Calculated properties

formula & symmetry & system & functional & remark & smallest-magnitude principal value of the ⁸⁹Y hyperfine tensor [MHz] & ⁸⁹Y HFC principal value (middle in magnitude) [MHz] & ⁸⁹Y hyperfine A-tensor eigenvalue of largest magnitude [MHz] \\
\hline
cubic yttrium oxide & Ia$\bar{3}$ & nitrogen–vacancy complex ($\mathrm{N_{O}}$–$\mathrm{V_{Y}}$), charge +1, spin 1/2, on the Y site with 6 O at a mean 2.28 Å, about C1 symmetry, nucleus: Y with 6 O at 2.21 to 2.43 Å and 1 N at 2.87 Å, 2.87 Å from the atom with the most spin & HSE06 & the isotropic part lacks core polarization & 3.14 & 4.27 & 4.57 \\